DFT results

cubic strontium fluoride (SrF2) (Fm-3m), fluorite lattice, pulled along [110], free to deform laterally and in shear by DFT (r2SCAN) → bond distance r_Sr–F (bond with the largest elongation, ε_tensile = 0%) 2.507 angstrom, bond distance r_Sr–F (bond with the largest elongation, ε_tensile = 1%) 2.517 angstrom, bond distance r_Sr–F (bond with the largest elongation, ε_tensile = 2.5%) 2.535 angstrom, bond distance r_Sr–F (bond with the largest elongation, ε_tensile = 5%) 2.566 angstrom, bond distance r_Sr–F (bond with the largest elongation, ε_tensile = 7.5%) 2.601 angstrom, bond distance r_Sr–F (bond with the largest elongation, ε_tensile = 10%) 2.639 angstrom